Simulation summary

Sc2CrCo3 (space group R-3m, no. 166) was studied in AM05, where its ΔEf equals -0.27 eV/atom.

CrRuGa (space group P3m1, no. 156) was studied in MS2 (remark: doubtful: it includes the strain energy of another functional's geometry), where its ΔEf equals -0.14 eV/atom.

Within PET-OMat-S (machine-learned potential), In2AsSb2P5 (space group I-4m2, no. 119) (remark: doubtful: it relaxed to a cell whose proportions differ from the given one's by over 8%) is found to have a ΔEf of 0.18 eV/atom.

Within DFT-r2SCAN, TiMnO4 (space group P21/c) is found to have a ΔEf of -2.68 eV/atom.

Within DFT-r2SCAN, Cs2LiRuC6N6 (space group Fm-3m) is found to have a ΔEf of -0.26 eV/atom.

Within DFT-r2SCAN, GaAlPAs (space group Pmm2, no. 25) is found to have a ΔEf of -0.58 eV/atom.

Within r2SCAN+D3(BJ), C2H9N4O4As (space group Cc) is found to have a ΔEf of -0.63 eV/atom.

Within DFT-r2SCAN, CsNiF3 (space group Pm-3m, no. 221) is found to have a ΔEf of -2.55 eV/atom.

Within LAK, Mg2La3LuO8 (space group Amm2, no. 38) (remark: doubtful: it includes the strain energy of another functional's geometry) is found to have a ΔEf of -3.47 eV/atom.

Within BEEF-vdW, Pt3PdSe8 (space group R-3m, no. 166) is found to have a ΔEf of -0.31 eV/atom.

Within DFT-PBEsol, Mg4Au3Sn (space group R-3m, no. 166) is found to have a ΔEf of -0.47 eV/atom.

YCuSnS3 (space group P21/m, no. 11) was studied in SCAN (remark: doubtful: it includes the strain energy of another functional's geometry), where its ΔEf equals -1.23 eV/atom.

Within r2SCAN+rVV10, Nb3Ru5Ir4 (space group Pmmm, no. 47) is found to have a ΔEf of -0.42 eV/atom.

C3H9ISn (space group P21/m, no. 11) was studied in r2SCAN+D3(BJ), where its ΔEf equals -0.21 eV/atom.

AuScO2 (space group R-3m, no. 166) was studied in SevenNet-l3i5+D3(BJ) (machine-learned potential), where its ΔEf equals -2.25 eV/atom.

RbK4CuAs2 (space group R-3m, no. 166) was studied in DFT-r2SCAN, where its ΔEf equals -0.46 eV/atom.

LaCu5 (space group F-43m, no. 216) was studied in DFT-PBEsol, where its ΔEf equals -0.09 eV/atom. In experiments on LaCu5 (P6/mmm), the formation enthalpy is -75.7 kJ/mol (298 K).

Within DFT-HSE06, CaNbS3 (space group Pm-3m) (remark: doubtful: it includes the strain energy of another functional's geometry) is found to have a ΔEf of -1.26 eV/atom.

In5Al2N3Sb4 (space group R3m, no. 160) was studied in DFT-PBEsol, where its ΔEf equals 0.23 eV/atom.

Ca2FeMoO6 (space group Fm-3m) was studied in WC (remark: doubtful: it includes the strain energy of another functional's geometry), where its ΔEf equals -2.26 eV/atom.

Within DFT-r2SCAN, MgAgPt3Si (space group R3m, no. 160) is found to have a ΔEf of -0.62 eV/atom.

Ta4C5 (space group I4/m) was studied in DFT-PBEsol, where its ΔEf equals -0.15 eV/atom.

Within MS2, Mn2RuGa (space group P4/mmm, no. 123) (remark: not the ground state) is found to have a ΔEf of -0.15 eV/atom.

LuPt2Al (space group Fm-3m, no. 225) was studied in PET-OMAD-S (machine-learned potential), where its ΔEf equals -1.00 eV/atom.

Within DFT-HSE06, BaZnCdGa2 (space group Imm2, no. 44) is found to have a ΔEf of -0.36 eV/atom.

MoCo3Pt4 (space group I4/mmm) was studied in DFT-PBEsol, where its ΔEf equals -0.13 eV/atom.

V6CSb (space group R-3, no. 148) was studied in DFT-r2SCAN, where its ΔEf equals -0.16 eV/atom.

Within DFT-PBEsol, Cr4InGa (space group P4/nmm, no. 129) (remark: doubtful) is found to have a ΔEf of 0.10 eV/atom.

Within DFT-PBEsol, Mg4HfZrFe2Rh8 (space group I4/mmm, no. 139) is found to have a ΔEf of -0.53 eV/atom.

C6H14As4O4Te2 (space group P-1) was studied in r2SCAN+D3(BJ), where its ΔEf equals -0.05 eV/atom.

Within DFT-PBEsol, Mg5SnS5Se (space group Pm, no. 6) is found to have a ΔEf of -1.24 eV/atom.

MgHg5Se6 (space group R32, no. 155) was studied in DFT-PBEsol, where its ΔEf equals -0.30 eV/atom.